Task: estimate the GGA-PBEsol result for the (11-20) hafnium carbide surface [P6$_3$mc, hexagonal] (9.4 Å slab).
Answer: γ$_{surf}$ 2.15 J/m^2
When HfC (phase not stated) is measured, the mean surface energy is 1.825 J/m² (1773 K, multiphase equilibrium).

Task: estimate the PBE+D3(BJ) result for a sheet of BiSbTe3 [P2/m] (1 layer).
Answer: E$_{form}$ -0.09 eV/atom